Calculated properties

## ZrAgCsS3 (P21/m)
HSE06 hybrid DFT results
calculated E_g: 1.66 eV

## Ga6Mn6Zr (Imm2)
r2SCAN meta-GGA results
average net Bader charge per Zr atom: 1.50 e
average net Bader charge per Mn atom: 0.15 e
average net Bader charge per Ga atom: -0.40 e

## C9H18ClNO2 (P21)
r2SCAN+rVV10 results
ΔE_hull: 107 meV/atom
E_coh per atom: 4.31 eV atom⁻¹
density: 1.34 g/cc

## WFe3 (Immm)
r2SCAN meta-GGA results
imaginary part of the interband dielectric function at 0.5 eV: 39
imaginary part of the interband dielectric function at 0.75 eV: 37
imaginary part of the interband dielectric function at 1 eV: 37
imaginary part of the interband dielectric function at 1.25 eV: 34
imaginary part of the interband dielectric function at 1.5 eV: 32
imaginary part of the interband dielectric function at 2 eV: 29

## NaCl-type PmN
r2SCAN meta-GGA results
volume: 16.6 Å³/atom

## NbNiBa2O6 (Fm-3m)
r2SCAN+U results
remark: metallic, and in good metals electrons carry most of the heat
B/G: 2.00
v_l: 5.91 km/s
S-wave velocity V_S: 3.23 km/s
average sound speed v_avg: 3.60 km/s
Debye characteristic temperature: 456 K
minimum lattice contribution to the thermal conductivity: 1.2 W/mK

## SrAu4Zn2Al (R-3m)
r2SCAN meta-GGA results
width of the hyperbolic frequency range: 0.00 eV
mean imaginary part of the interband dielectric function from 800 to 2500 nm: 40

## Rb3Co(CN)6 (P21/c)
r2SCAN meta-GGA results
electron mass 3° off the [101] direction: 28 m0
electron effective mass along b: 48 m0

## IrRhCoTi (Pmmm)
r2SCAN meta-GGA results
volume-specific absorption cross-section σ_abs/V of a small sphere in H₂O (400–700 nm): 6.5 μm²/μm³
volume-specific absorption cross-section σ_abs/V of a small sphere in H₂O (700–1350 nm): 3.5 μm²/μm³

## ZnAgMg3 (Cmcm)
r2SCAN meta-GGA results
plasma frequency ω_p: 7.38 eV
root-mean-square Fermi velocity: 11.3 ×10⁵ m/s
interconnect figure of merit ρλ: 10.6 ×10⁻¹⁶ Ω m²
min. plasma freq.: 7.07 eV
highest plasma frequency ω_p in any direction: 7.55 eV
ρ_0λ along the best axis: 10.1 ×10⁻¹⁶ Ω m²

## Cd2Cs3Br7 (I4/mmm)
r2SCAN+rVV10 results
ΔE_hull: 7 meV/atom
E_coh per atom: 2.86 eV atom⁻¹
density: 4.57 g/cc

## Zr2UNa2S6 (C2/m)
r2SCAN meta-GGA results
total magnetic moment per atom: 0.32 μB/atom

## RhLaP (I41md)
r2SCAN meta-GGA results
PDOS(E_F) of lanthanum 5d orbitals per eV per atom of La: 0.38
PDOS(E_F) of lanthanum 4f orbitals per eV per atom of La: 0.067
PDOS(E_F) of rhodium 4d orbitals per eV per atom of Rh: 0.53
PDOS(E_F) of phosphorus 3p orbitals per eV per atom of P: 0.38

## CrSr2O4 (Pna21)
r2SCAN+U results
ΔE_hull: 15 meV/atom
density: 4.64 g/cc

## Pt3RhMg2Si4 (P-4m2)
r2SCAN meta-GGA results
unscreened Drude plasma frequency ħω_p: 4.71 eV
minimum unscreened plasma energy over polarizations: 3.55 eV
energy of the lowest-lying plasmon: 19.12 eV
plasmonic FOM (−Re ε/Im ε) at 633 nm: 0.27
solar energy absorption of an opaque layer: 38 %
T_lum (film thickness 10 nm): 26 %

## BiSnTi4 (C2/m)
r2SCAN meta-GGA results
calculated SOC-corrected band gap: 0.00 eV

## Na2Ni2B12O21 (C2/c)
HSE06 hybrid DFT results
calculated E_g: 5.44 eV

## AlBaLiF6 (P21/c)
r2SCAN meta-GGA results
principal EFG component V_zz at the Li site: 0.085 ×10²¹ V/m²
η_Q(Li): 0.42
Li NQCC (absolute value): 0.082 MHz
highest nuclear quadrupole resonance frequency of lithium: 0.042 MHz
principal EFG component V_zz at the Ba site: 9.22 ×10²¹ V/m²
η_Q(Ba): 0.80

## Ni2Ti4C (Fd-3m)
r2SCAN meta-GGA results
volume: 13.1 Å³/atom

## NiTc3P4 (Pm)
r2SCAN meta-GGA results
average net Bader charge per Tc atom: 0.44 e
average net Bader charge per Ni atom: 0.27 e
average net Bader charge per P atom: -0.40 e

## Fe5Ga3Ge2 (Cmcm)
r2SCAN meta-GGA results
volume scaling exponent of the magnetic moment: 0.86
modulus of hydrostatic compression: 122 GPa

## GdSiBO5 (P31)
HSE06 hybrid DFT results
calculated lowest direct bandgap: 7.16 eV

## C16H10O10Zn2 (P-1)
r2SCAN+rVV10 results
principal EFG component V_zz at the Zn site: -2.65 ×10²¹ V/m²
η_Q(Zn): 0.64
Zn NQCC (absolute value): 7.81 MHz
highest nuclear quadrupole resonance frequency of zinc: 2.19 MHz

## ZrBa4Se6 (R-3c)
r2SCAN+rVV10 results
distance between the nearest zirconium and selenium atoms: 2.72 angstrom
distance between the nearest barium and selenium atoms: 3.20 angstrom

## AuCaSr2N (P4/mmm)
r2SCAN+rVV10 results
ε_1 at 633 nm: 0.87
imaginary part of the dielectric constant at a wavelength of 633 nm: 3.3

## InNaK2Cl6 (P21/c)
r2SCAN+rVV10 results
principal EFG component V_zz at the K site: -0.69 ×10²¹ V/m²
η_Q(K): 0.16
K NQCC (absolute value): 1.00 MHz
highest nuclear quadrupole resonance frequency of potassium: 0.504 MHz
principal EFG component V_zz at the Na site: 0.138 ×10²¹ V/m²
η_Q(Na): 0.85

## Bi6Ti3TeO18 (P1)
r2SCAN meta-GGA results
44 component of the elastic stiffness tensor in Voigt notation: 42.5 GPa
55 component of the elastic stiffness tensor in Voigt notation: 58.4 GPa
66 component of the elastic stiffness tensor in Voigt notation: 71.4 GPa
14 component of the elastic stiffness tensor in Voigt notation: 5.6 GPa
15 component of the elastic stiffness tensor in Voigt notation: 2.6 GPa
16 component of the elastic stiffness tensor in Voigt notation: 2.7 GPa

## Al6PdRhSr2 (R-3m)
r2SCAN meta-GGA results
enthalpy of formation: -0.57 eV atom⁻¹

## Al3Ni3YGd2 (Amm2)
r2SCAN meta-GGA results
per-atom electron population of the occupied Ni(3d) states: 8.9
centre of gravity of the occupied Ni 3d states with respect to the Fermi energy: -1.92 eV
per-atom electron population of the occupied Al(3p) states: 2.3
centre of gravity of the occupied Al 3p states with respect to the Fermi energy: -2.60 eV

## MoTe3SeBr (P-1)
r2SCAN+rVV10 results
calculated direct band gap with SOC: 1.10 eV

## NiMg14CuO16 (Pmmm)
r2SCAN+U results
per-atom electron population of the occupied Cu(3d) states: 9.2
barycentre of the filled part of the Cu 3d band referenced to the valence band edge E_v: -3.88 eV
per-atom electron population of the occupied Ni(3d) states: 8.2
barycentre of the filled part of the Ni 3d band referenced to the valence band edge E_v: -3.07 eV
per-atom electron population of the occupied O(2p) states: 5.5
barycentre of the filled part of the O 2p band referenced to the valence band edge E_v: -2.97 eV

## Cu2La2O5 (P-1)
r2SCAN shifted to the HSE06 gap results
principal refractive index at 589 nm approximately along b*: 2.30
index of refraction at 7° to the a-axis for a wavelength of 589 nm: 2.53
principal refractive index at 589 nm (axis inclined 9° to c): 2.65